Within r2SCAN, tetragonal Ca2BiAs [#123] is found to have a unit-cell parameter a of 3.586 Å and a unit cell dimension c of 8.425 Å. Within rVV10, the S_Se defect (next to 1 Cr and 2 V) in rhombohedral V3CrSe8 [#166] (substituted fraction x = 1/16) is found to have a unit-cell parameter a of 6.780 Å, a unit cell dimension c of 18.92 Å, an average distance from the impurity site to the 3 nearest atoms of 2.338 Å and a lattice volume change on a per-atom basis of -0.335 %. Within r2SCAN, the Pt_Ir defect in A15 Nb3Ir (12.5% Pt substitution) is found to have a unit-cell parameter a of 5.152 Å, an average distance from the impurity site to the 12 nearest atoms of 2.898 Å and a lattice volume change on a per-atom basis of 0.199 %. Within r2SCAN+D3(BJ), In substituting for Sn in VSnS2Se2 [P-3m1] (1 in 4) is found to have a unit-cell parameter a of 3.569 Å, a unit cell dimension c of 11.53 Å, an average distance from the impurity site to the 6 nearest atoms of 2.574 Å and a lattice volume change on a per-atom basis of -2.808 %.